First-principles data

compound	case	functional	remark	activated-complex energy relative to an isolated uncharged dangling bond, H2 in vacuum and a hole at the GaN valence-band top [eV]
an N dangling bond (backed by three Ga) near the interface of SiO2 on the polar faces of GaN	0.9 Å into the GaN from interface 2, the N face, (000-1), of GaN against SiO2, total charge +1, reaction: N-H + H on an anion → bare N + H2	HISS	one path at one site in one model; more than one step, with one saddle converged; a lower spin state wasn't relaxed; not checked against measurements	0.34
near-interface N-Ga3 dangling bond for Al2O3 on GaN(0001)	1.1 Å into the GaN from interface 2, the N face, (000-1), of GaN against Al2O3, total charge +1, reaction: among the atoms of N-H + H on an anion, a step that breaks N-H, Al-O, Al-O, Al-O and O-H and forms N-H, Al-O, O-Al, Al-O and O-H	HSE06	one path at one site in one model; a more direct path may be much lower; not checked against measurements	-2.55